Calculated properties

Crystal & Symmetry & Theory & √⟨u²⟩ per Cartesian component for Fe at 298 K [Å] & √⟨u²⟩ per Cartesian component for Sc at 298 K [Å] & √⟨u²⟩ per Cartesian component for Sn at 298 K [Å] & √⟨u²⟩ per Cartesian component for O at 298 K [Å] \\
\hline
FeSc$_2$SnO$_6$ & #1 & r2SCAN+U & 0.075 & 0.068 & 0.060 & 0.075 \\